Computed values

rVV10 gives PbFBr (Cmcm) (started as Cmcm) a Debye temperature from elastic constants of 136.2 K.
r2SCAN meta-GGA predicts that Cu5RuAl6 (Cmmm) has a Debye temperature from elastic constants of 463.9 K.
GGA-PBEsol predicts that Cs3KPd2H4 (Amm2) has a Debye temperature from elastic constants of 124.0 K.
r2SCAN meta-GGA gives Lu3ZrAs4 (Cmmm) (on the lattice of Y3ZrAs4) a Debye temperature from elastic constants of 310.9 K.
WC gives Ca4AsS2Cl (I4/mmm) a Debye temperature from elastic constants of 395.4 K.
PET-OMat-S (machine-learned potential) predicts that Ir3Au (R-3m) has a Debye temperature from elastic constants of 290.4 K.
GGA-PBEsol gives AlZn2SbO6 (R3) (on the lattice of ScZn2SbO6) a Debye temperature from elastic constants of 521.5 K.
GGA-PBEsol gives ZnGa2GeO6 (R3) a Debye temperature from elastic constants of 556.1 K.
r2SCAN meta-GGA gives Zr2NbCo2 (Immm) a Debye temperature from elastic constants of 308.8 K.
GGA-PBEsol gives LaRuRhPt3 (Imma) a Debye temperature from elastic constants of 312.1 K.
DFT-LDA predicts that K2Cd (P6/mmm) has a Debye temperature from elastic constants of 86.24 K.
DFT-LDA predicts that CsMg4SbAs2 (P4/mmm) has a Debye temperature from elastic constants of 256.2 K.